Calculated properties

Q: What does PBE+U give for CuNi<sub>3</sub>O<sub>4</sub> in P4/nmm?
A: The volume per atom is 10 Å³/atom.

Task: estimate the r2SCAN+rVV10 result for ZrCuSiAs-type LaMnAsO.
Answer: volume per atom 19 Å³/atom